Calculated properties

According to scalar-relativistic LDA, the H + Si system (two neutral atoms in free space) (head-on impact, CM-frame energies, lowest electronic state obtained) (remark: not checked against measurements) has a distance of closest approach at 1000 eV of 0.1094 Å.
At the scalar-relativistic Hartree-Fock level, the Ne + V system (two neutral atoms in free space) (head-on impact, CM-frame energies, lowest electronic state obtained) (remark: not checked against measurements) shows a distance of closest approach at 1000 eV of 0.401 Å and a distance of closest approach at 3000 eV of 0.2475 Å.
At the scalar-relativistic CCSD(T) level, an isolated pair of neutral Al and Cs atoms (lowest electronic state found, head-on collision, by centre-of-mass energy) (remark: not checked against measurements) shows a distance of closest approach at 1 eV of 2.438 Å, a distance of closest approach at 3 eV of 2.157 Å, a distance of closest approach at 10 eV of 1.793 Å, a distance of closest approach at 30 eV of 1.463 Å, a distance of closest approach at 100 eV of 1.097 Å and a distance of closest approach at 300 eV of 0.806 Å.
At the scalar-relativistic CCSD(T) level, the Ca + Sc system (two neutral atoms in free space) (head-on impact, CM-frame energies, lowest electronic state obtained) (remark: not checked against measurements) shows a distance of closest approach at 3000 eV of 0.3168 Å.
According to scalar-relativistic PBE0, an isolated pair of neutral Zr and Ag atoms (lowest electronic state found, head-on collision, by centre-of-mass energy) (remark: not checked against measurements) has a distance of closest approach at 1 eV of 2.051 Å, a distance of closest approach at 3 eV of 1.915 Å, a distance of closest approach at 10 eV of 1.680 Å, a distance of closest approach at 30 eV of 1.429 Å, a distance of closest approach at 100 eV of 1.153 Å and a distance of closest approach at 300 eV of 0.918 Å.
At the scalar-relativistic PBE0 level, an isolated pair of neutral Si and Fe atoms (lowest electronic state found, head-on collision, by centre-of-mass energy) (remark: not checked against measurements) shows a distance of closest approach at 1 eV of 1.641 Å, a distance of closest approach at 3 eV of 1.545 Å, a distance of closest approach at 10 eV of 1.353 Å, a distance of closest approach at 30 eV of 1.130 Å, a distance of closest approach at 100 eV of 0.885 Å and a distance of closest approach at 300 eV of 0.671 Å.
At the scalar-relativistic ωB97M-V level, the Ca + Rh system (two neutral atoms in free space) (head-on impact, CM-frame energies, lowest electronic state obtained) (remark: not checked against measurements) shows a distance of closest approach at 1000 eV of 0.581 Å and a distance of closest approach at 3000 eV of 0.3978 Å.
At the scalar-relativistic MP2 level, the K + Sn system (two neutral atoms in free space) (head-on impact, CM-frame energies, lowest electronic state obtained) (remark: not checked against measurements) shows a distance of closest approach at 1000 eV of 0.599 Å and a distance of closest approach at 3000 eV of 0.4052 Å.
At the scalar-relativistic r²SCAN level, the Rh + Xe system (two neutral atoms in free space) (head-on impact, CM-frame energies, lowest electronic state obtained) (remark: not checked against measurements) shows a distance of closest approach at 1000 eV of 0.720 Å and a distance of closest approach at 3000 eV of 0.520 Å.
At the scalar-relativistic Hartree-Fock level, the As + Tl system (two neutral atoms in free space) (head-on impact, CM-frame energies, lowest electronic state obtained) (remark: not checked against measurements) shows a distance of closest approach at 300 eV of 0.942 Å, a distance of closest approach at 1000 eV of 0.696 Å and a distance of closest approach at 3000 eV of 0.510 Å.
At the scalar-relativistic CCSD(T) level, the Ne + Cl system (two neutral atoms in free space) (head-on impact, CM-frame energies, lowest electronic state obtained) (remark: not checked against measurements) shows a distance of closest approach at 1 eV of 1.994 Å, a distance of closest approach at 3 eV of 1.710 Å, a distance of closest approach at 10 eV of 1.374 Å, a distance of closest approach at 30 eV of 1.053 Å, a distance of closest approach at 100 eV of 0.783 Å and a distance of closest approach at 300 eV of 0.582 Å.
According to scalar-relativistic Hartree-Fock, the Mn + Kr system (two neutral atoms in free space) (head-on impact, CM-frame energies, lowest electronic state obtained) (remark: not checked against measurements) has a distance of closest approach at 1000 eV of 0.570 Å and a distance of closest approach at 3000 eV of 0.3935 Å.